According to r2SCAN+rVV10, the (001) surface of CuMgZnTe3 (C2/m) has a surface energy per unit area of 0.18 J m⁻².
At the DFT-r2SCAN level, the (011) surface of Ca<sub>5</sub>Au<sub>2</sub>Pb<sub>4</sub> intermetallic (Pbam, orthorhombic) shows a surface energy per unit area of 0.72 J m⁻².
At the DFT-r2SCAN level, the (111) surface of La<sub>4</sub>NiAl intermetallic (F-43m, cubic) shows a surface energy per unit area of 0.89 J m⁻².
At the r2SCAN+rVV10 level, the (11-1) surface of copper hafnium iodide Cu<sub>2</sub>HfI<sub>6</sub> (Pc, monoclinic) shows a surface energy per unit area of 0.20 J m⁻².
According to r2SCAN+rVV10, the (010) surface of copper beryllium gallium selenide CuBeGaSe<sub>3</sub> (Cc, monoclinic) has a surface energy per unit area of 0.60 J m⁻².
At the DFT-PBEsol level, the (11-20) surface of KLaO(CO3) (P-6m2) shows a surface energy per unit area of 0.47 J m⁻².
According to r2SCAN+rVV10, CuGa<sub>2</sub>AsTe<sub>2</sub>(001) surface (I-4m2, tetragonal) has a surface energy per unit area of 0.54 J m⁻².
According to DFT-r2SCAN, the (010) surface of Ag8GeS6 (Pna21) (remark: perhaps lowered by a distortion) has a surface energy per unit area of 0.35 J m⁻².
At the DFT-r2SCAN level, the (340) surface of Ti7Ta2O7N2 (Amm2) shows a surface energy per unit area of 2.10 J m⁻².
According to DFT-PBEsol, Cr<sub>2</sub>Al<sub>3</sub>SiC(311) surface (Fd-3m, cubic) has a surface energy per unit area of 0.75 J m⁻².
According to DFT-r2SCAN, the (001) surface of nickel palladium indium nitride Ni<sub>13</sub>Pd<sub>5</sub>In<sub>6</sub>N<sub>4</sub> (P4/mmm, tetragonal) (spin polarization neglected) has a surface energy per unit area of 1.28 J m⁻².
At the DFT-r2SCAN level, the (301) surface of Ni5Pt4 (I4/mmm) shows a surface energy per unit area of 1.77 J m⁻².
According to r2SCAN+U+rVV10, the (100) surface of copper gold oxide CuAu<sub>2</sub>O<sub>4</sub> (I4<sub>1</sub>/a, tetragonal) (remark: may be polar) has a surface energy per unit area of 1.48 J m⁻².
At the DFT-r2SCAN level, the (001) surface of Mo<sub>3</sub>Pd<sub>25</sub>In<sub>4</sub> intermetallic (P4mm, tetragonal) shows a surface energy per unit area of 1.36 J m⁻².
According to DFT-r2SCAN, the (210) surface of Sc<sub>2</sub>OsGa intermetallic (Fm-3m, cubic) has a surface energy per unit area of 1.86 J m⁻².
At the DFT-r2SCAN level, the (010) surface of Ca4La5Ge10 (Cmmm) shows a surface energy per unit area of 0.55 J m⁻².